First-principles data

PBEsol on HSE06 geometries run on IGZO (InGaZnO4) in P2/m, (F_O–F_i) defect complex, Ga and Zn ordered in rows, charge +1, spin 1/2, on the O site with 2 Ga and 2 Zn at a mean 1.99 Å, about C1 symmetry, nucleus: Zn with 5 O at 1.96 to 2.13 Å, 2.13 Å from the atom with the most spin (remark: the isotropic part lacks core polarization) finished: isotropic ⁶⁷Zn hyperfine coupling a = -16.0 MHz, axial ⁶⁷Zn hyperfine coupling b (A∥ = a + 2b) = 2.27 MHz
LC-ωPBE-D3(BJ)/SMD//B3LYP-D4 run on HF2⁻-mediated Ge–O cleavage of GeF3-OSiH3, a cluster model of oxidized SiGe, in aqueous solution, 3 additional explicit water molecules, 1 M etchant, associative mechanism (remark: this method missed its lab check; in ωB97M-V/SMD it lies below a neighboring minimum, so is no barrier from that side) finished: Gibbs energy of the third transition state relative to the separated reactants (H transfer, 25 °C) = -80.2 kJ/mol
r2SCAN+rVV10 + harmonic transition-state theory on rescaled rev-vdW-DF2 geometries and vibrations run on indiffusion of atomic nitrogen at the aluminum/scandium-terminated Al3Sc(111) surface, N coverage 1.1 atoms/nm², from the most stable surface site to the most stable subsurface site up to 2.15 Å deep (remark: not checked against measurements) finished: log10 of the rate constant in s⁻¹ (200 °C) = 8.3, log10 of the rate constant in s⁻¹ (300 °C) = 9.2, log10 of the rate constant in s⁻¹ (400 °C) = 9.7
r2SCAN ΔSCF on r2SCAN+rVV10 geometries run on (-111)-oriented monoclinic HfO2 after surface hydroxylation (2.3 × 10¹⁴ terminal and 2.3 × 10¹⁴ bridging OH groups/cm²), N atom (in C6H6N; bonded to H and C, and to Hf of the surface; accepting an H bond from O) of the adsorbed product of the step OH* + aniline → NHPh* + H2O, adsorbed at an areal density of 0.76/nm² (remark: its lab check passed, but had no case like this; the product may have lower forms) finished: core-level N 1s binding energy (from the vacuum level of the adsorbate-free surface, calibrated to one measured line) = 402.50 eV
r2SCAN+rVV10 run on bare cobalt(0001), tricarbonyl(trimethylenemethane)ruthenium adsorbed on a full inhibitor layer of (dimethylamino)trimethylsilane (bound by SiMe3(NMe2) → SiC5H14N* + ½ H2; 2.0 per nm²), 1.47 nm² of surface per supercell (remark: it binds more strongly between the inhibitors) finished: shortest distance from the molecule's C to an inhibitor's H = 2.57 Å, height of the precursor's Ru above the undisturbed layer's top heavy atom = 0.4 Å, net Bader charge of the adsorbed molecule = -0.04 e
r2SCAN+rVV10 run on Rh(111) at a terrace loading of 1.0 Br/nm², etch step *RhBr + *Br → RhBr2(g) (the Rh is an adatom, and takes Br from the terrace), periodic surface cell, 0.99 nm² in area (remark: r2SCAN+rVV10's magnetism here may be an artefact; the open-shell product is less sure) finished: zero-point correction to the reaction energy (to the separated products) = -0.03 eV
r2SCAN+rVV10//rev-vdW-DF2 run on an adlayer of CO on Si-terminated NbSi2(10-12), 1.53 nm² cell (remark: not checked against measurements) finished: mean adsorption energy per adsorbate (negative if bound) (0.7 per nm²) = -1.46 eV, mean adsorption energy per adsorbate (negative if bound) (2.0 per nm²) = -1.40 eV, mean adsorption energy per adsorbate (negative if bound) (3.9 per nm²) = -1.37 eV, mean adsorption energy per adsorbate (negative if bound) (5.9 per nm²) = -1.33 eV, mean adsorption energy per adsorbate (negative if bound) (6.5 per nm²) = -1.23 eV, mean adsorption energy per adsorbate (negative if bound) (7.8 per nm²) = -1.12 eV
harmonic transition-state theory on optB88-vdW//rev-vdW-DF2 run on reaction AlH(N(CH3)3)* → AlH* + N(CH3)3* on Al-terminated γ-TiAl(110) (remark: the same calculation in rev-vdW-DF2 missed its lab check on barriers) finished: log10 of the forward rate constant in s⁻¹ (200 °C) = 10.0, log10 of the forward rate constant in s⁻¹ (300 °C) = 10.6, log10 of the forward rate constant in s⁻¹ (400 °C) = 11.1, log10 of the backward rate constant in s⁻¹ (300 °C, per site at unit coverages) = 7.5
rev-vdW-DF2 run on splitting of chemisorbed Ru(C2H5)Cl(CO)3 into adsorbed Ru(C2H4)Cl(CO)3 and a hydrogen adatom on Al-terminated RuAl(100) (remark: this method missed its lab check) finished: activation barrier from the adsorbed reactant = 1.59 eV
optB88-vdW//r2SCAN+rVV10 run on bare W(110), reaction Mo(CO)6 → Mo(CO)5* + CO* at a full inhibitor layer of butyltrihydroxysilane (bound by Si(nBu)(OH)3 → SiC4H11O3* + ½ H2; 5.4 per nm²), less one molecule per cell,, 1.48 nm² cell (remark: not checked against measurements; from a constrained structure, not a true saddle; the inhibitors move aside, over an unknown barrier; the reference layer relaxed to a lower form) finished: transition-state energy (relative to the separated reactants) = 1.92 eV, activation barrier (from the adsorbed state) = 2.69 eV, shift of the transition-state energy by the inhibitor (inhibited less uninhibited surface, each at its best site) = 6.42 eV
transition-state theory on HSE06-D3(BJ)//r2SCAN+rVV10 run on OH-terminated amorphous Ta2O5 (4.7 OH nm⁻²), reaction O-[C5H13O2Si]* + Ru(EtCp)2 → O-Ru(EtCp)* + [C5H13O2Si]EtCp (Ru(EtCp)2 = bis(ethylcyclopentadienyl)ruthenium) at a full inhibitor layer of trimethoxy(propyl)silane (bound by Si(nPr)(OMe)3 + H* → SiC5H13O2* + CH4O; 1.6 per nm²), less one molecule per cell,, A = 1.27 nm², P = 10 Pa (remark: not checked against measurements; from a constrained structure, not a true saddle; one patch of a glass that a learned potential made; the final products' energy is unknown; the slab has a lower form; with estimated vibrations) finished: log10 of the net rate per site in s⁻¹, ignoring competing reactions (150 °C) = -59.1, log10 of the net rate per site in s⁻¹, ignoring competing reactions (250 °C) = -48.0, log10 of the net rate per site in s⁻¹, ignoring competing reactions (350 °C) = -40.7
rev-vdW-DF2 run on ZrCl4 in P2/c (remark: not checked against measurements; has imaginary modes) finished: harmonic free energy of formation at 200 °C (from solid Zr and Cl2 gas at 1 bar) = -1.676 eV/atom, harmonic free energy of formation at 300 °C (from solid Zr and Cl2 gas at 1 bar) = -1.616 eV/atom, harmonic free energy of formation at 400 °C (from solid Zr and Cl2 gas at 1 bar) = -1.557 eV/atom